Hf3CoIr2 (space group Cmmm) by r2SCAN → shortest Hf–Co bond length 2.75 angstrom, shortest Hf–Ir bond length 2.79 angstrom
Fr2NaGaP2 (space group Ibam) by r²SCAN+rVV10 → shortest Ga–P bond length 2.46 angstrom, shortest Na–P bond length 2.90 angstrom, shortest Fr–P bond length 3.50 angstrom
Ba$_2$Pt$_4$GaGe$_3$ (space group P$\bar{4}$m2) by r2SCAN → shortest Pt–Ge bond length 2.57 angstrom, shortest Pt–Ga bond length 2.58 angstrom, shortest Ba–Ga bond length 3.40 angstrom
L21 LuCu$_2$In by r2SCAN → shortest Cu–In bond length 2.81 angstrom, shortest Lu–Cu bond length 2.81 angstrom
V$_2$Ru$_2$Ge (space group R$\bar{3}$m) by r2SCAN → shortest Ru–Ge bond length 2.56 angstrom, shortest V–Ru bond length 2.56 angstrom
Y2Pd3ZnSn4 (space group P-4m2) by r2SCAN → shortest Pd–Sn bond length 2.57 angstrom, shortest Zn–Sn bond length 2.68 angstrom, shortest Y–Sn bond length 3.27 angstrom
Ca$_3$In$_2$Br$_8$ (space group C2/m) by r²SCAN+rVV10 → shortest Ca–Br bond length 2.85 angstrom, shortest In–Br bond length 3.18 angstrom
La$_5$MgRe$_3$O$_{16}$ (space group P$\bar{1}$) by r2SCAN → shortest Re–O bond length 1.90 angstrom, shortest Mg–O bond length 2.06 angstrom, shortest La–O bond length 2.40 angstrom